{"formula": "C8H26Br6O4S4Te", "sg": "#2", "xc": "r2SCAN+rVV10", "elastic constant (C11) [GPa]": 20.4, "elastic constant (C12) [GPa]": 8.9, "elastic constant (C13) [GPa]": 7.4, "elastic constant (C22) [GPa]": 18.0, "elastic constant (C23) [GPa]": 6.2, "elastic constant (C33) [GPa]": 17.6}
{"formula": "RbRuAsO6", "sg": "#149", "xc": "DFT-r2SCAN", "formation energy [eV per atom]": -1.27}